First-principles data

We ran r²SCAN on TiMoN2 (P63/mmc) and found that its average DOS within approximately ±0.2 eV of the Fermi level is 0.595 states/eV per atom.